Calculated properties

According to HSE06 hybrid DFT, B1 Cu2 In1 Se3 Te1 [P1] has a highest Γ-point phonon frequency of the simulation cell of 554.7 cm⁻¹ and a mixing energy relative to Cu2InBSe4 and Cu2InBTe4 in the I-4 structure of 13.16 meV atom⁻¹. At the PET-MAD-S 1.6 (machine-learned potential) level, Hg2 Mg1 S1 Se1 Te1 [P2_1] shows a bulk modulus of 46 GPa.